{"compound": "gas-phase ligand exchange Ru(Me-amd)2(CO)2 + BCl3 → Ru(Me-amd)Cl(CO)2 + BCl2N(C(CH3)(NCH3))(CH3)", "system": "Me-amd: N,N'-dimethylacetamidinate", "method": "PBE0-D3(BJ)//ωB97X-D3(BJ)", "remark": "not checked against measurements", "H(TS) − ΣH(isolated starting reactants) at 298 K for step 1 of 2 on the singlet path [kJ mol⁻¹]": -62.6}
{"compound": "wurtzite aluminium nitride", "system": "platinum atom occupying an aluminum lattice site (Pt_Al), spin state with total moment 3 μB for defect charge 0 and 2 μB for defect charge -1", "method": "HISS", "ΔQ (0/-1) [amu^½ Å]": 1.49, "maximum atomic displacement between charge states 0 and -1 [angstrom]": 0.13}
{"compound": "amorphous 1:3:6 indium-gallium-zinc oxide", "system": "O atom (bonded to 1 In and 2 Zn; 3.41 Å from the defect) at interstitial H (charge -1; as a hydroxyl; nearest metals Zn at 2.6 Å, Zn at 2.6 Å, Zn at 2.6 Å, Ga at 2.7 Å and Zn at 2.7 Å)", "method": "HSE06 on r2SCAN geometries", "remark": "such values missed their lab check; a learned potential made the glass; metals trap two of the electrons, and in HSE06 such forms are almost never as stable as charge +1; includes a lasting rearrangement of the glass", "¹⁷O C_Q [MHz]": -1.98}
{"compound": "beta-Si3N4", "space_group": "P63/m", "system": "Gd on Si's site, in the growth that favours it most, with chemical potentials relative to the elements of -3.13 eV for Gd and -1.6 eV for Si", "method": "r2SCAN with HSE06 band edges", "remark": "not converged with the cell's size; an unsure finite-size correction; the guest's 4f shell is frozen; not checked against measurements", "defect formation energy ΔHD,q (q = -3, EF = EV) [eV]": 18.11}
{"compound": "amorphous In-Ga-Zn oxide (In:Ga:Zn = 2:1:3)", "system": "Ga atom (bonded to 4 O; 3.43 Å from the defect) at interstitial H (charge -1; as H on metal; nearest metals Ga at 1.6 Å, Zn at 1.9 Å, Zn at 3.1 Å, In at 3.2 Å and In at 3.3 Å)", "method": "r²SCAN", "remark": "such values missed their lab check; a learned potential made the glass; usually not the lowest form at this charge; includes a lasting rearrangement of the glass", "gallium-71 quadrupolar coupling C_Q [MHz]": 7.8, "η (EFG)": 0.41}
{"compound": "wurtzite gallium(III) nitride", "space_group": "P6_3mc, #186", "system": "aluminum-vacancy pair (Al_Ga–V_Ga), charge -1, C1 symmetry, local vibrational mode: the 2nd highest of 5, in a phonon gap", "method": "r²SCAN", "mode kinetic energy fraction on N at 1.81 Å from the defect's Al": 0.40, "mode kinetic energy fraction on the defect Al": 0.23, "fraction of the mode's kinetic energy on a nearby Ga atom (larger contribution of 2 such atoms)": 0.08, "mode kinetic energy fraction on the smaller contributor of 2 nearby Ga atoms": 0.08, "kinetic energy distribution (KED) fraction for one nitrogen atom in the vicinity of the defect": 0.05, "inclination to the c axis of the motion of the aluminum atom in the defect [deg]": 83}
{"compound": "Cl diffusion along the Σ5 (001) twist grain boundary in fcc Rh", "method": "GGA-PBEsol", "remark": "the same calculation in r2SCAN missed its lab check", "total activation energy for diffusion along [310] [eV]": 1.92, "total activation energy for diffusion along [-130] [eV]": 1.94}
{"compound": "amorphous 2:3:1 indium-gallium-zinc oxide", "system": "O atom (bonded to 1 In, 1 Ga and 2 Zn at 1.84 to 2.37 Å), quenched, defect-free, sample ID 6", "method": "r2SCAN with semicore states", "remark": "such values missed their lab check; a learned potential made the glass", "¹⁷O C_Q [MHz]": -2.93}
{"compound": "rutile (titania)", "system": "iridium atom occupying a titanium lattice site (Ir_Ti), charge +3, spin 1, about D2h symmetry, nucleus: Ti with 6 O at 1.91 to 2.09 Å, 3.65 Å from the atom with the most spin, mean of 4 alike", "method": "DD-PBE0 on HSE06 geometries", "remark": "hardly checked against measurements for such a metal; the ground state is unsure", "isotropic part of the ⁴⁷Ti hyperfine tensor [MHz]": -0.89, "dipolar hyperfine constant T for ⁴⁷Ti (A∥ = a_iso + 2T) [MHz]": -0.18}
{"compound": "alpha-quartz SiO2", "space_group": "P3221", "system": "Sn on Si's site next to interstitial Li, charge 0, spin 1/2, about C1 symmetry, nucleus: O with 1 Si at 1.59 Å and 1 Sn at 1.97 Å, 1.97 Å from the atom with the most spin", "method": "PBEsol on HSE06 geometries", "isotropic ¹⁷O hyperfine constant A_iso [MHz]": -107, "anisotropic part b of the ¹⁷O hyperfine interaction (A∥ = a_iso + 2b) [MHz]": -22.2, "¹⁷O NQCC [MHz]": -4.30, "spin-up minus spin-down electron count in the atom's Voronoi cell [electrons]": 0.143}
{"compound": "2H-MoS2 (P63/mmc) with F on 2.08% of the S sites (7.7×10²⁰ cm⁻³)", "system": "bulk layered crystal, periodic array of neutral dopants, at the undoped r2SCAN+rVV10 lattice, site symmetry m", "method": "r2SCAN+rVV10", "remark": "not checked against measurements; another form is close in energy, and other methods may prefer it", "average F nearest-neighbor distance [angstrom]": 2.310, "minimum nearest-neighbor bond length d_min of F [angstrom]": 2.154, "maximum F–ligand bond length [angstrom]": 2.623, "F off-center displacement [angstrom]": 0.34, "mag. moment/dopant [μ_B]": 1, "average first-shell distance around the replaced atom in the undoped lattice [angstrom]": 2.405}
{"compound": "amorphous In-Zn-O with In:Zn = 1:1", "system": "In atom (bonded to 6 O at 2.12 to 2.23 Å), quenched, defect-free, sample ID 6", "method": "r2SCAN with semicore states", "remark": "such values missed their lab check, which had only other elements; a learned potential made the glass; the sign means little, as η is near 1", "¹¹⁵In quadrupolar coupling constant C_Q [MHz]": -126}